First-principles data

r2SCAN+rVV10 gives BePRb (C2/m, monoclinic) a calculated bandgap of 2.27 eV. DFT-HSE06 predicts that Ni2Rh6W (C2/m, monoclinic) has a calculated bandgap of 0.00 eV. DFT-HSE06 predicts that Ge4Lu6O17 (P2/c, monoclinic) has a calculated bandgap of 5.38 eV. DFT-HSE06 predicts that Tl2CdCoF6 (P2/m) has a calculated bandgap of 3.73 eV. DFT-HSE06 predicts that F6HgPa (Fm-3m, cubic) has a calculated bandgap of 1.61 eV. DFT-HSE06 gives FeNi3Zn (C2/m, monoclinic) a calculated bandgap of 0.00 eV. DFT-HSE06 gives Cs4Rb2BiAs (P-6m2) a calculated bandgap of 0.39 eV. DFT-HSE06 predicts that Rb(UO2)2(C2O4)2(OH)·2H2O (P2_1/m, monoclinic) has a calculated bandgap of 4.43 eV. GW (G₀W₀@r2SCAN) predicts that Ba3N2OZn (P4/mmm, tetragonal) has a calculated bandgap of 1.43 eV. DFT-HSE06 gives LaMgIrO6 (P312) a calculated bandgap of 0.00 eV. DFT-HSE06 gives CrTi4Se8 (R-3m) a calculated bandgap of 0.00 eV. DFT-HSE06 gives ordered Na0.5Li0.5GeCl3 (R3, rhombohedral) a calculated bandgap of 4.60 eV.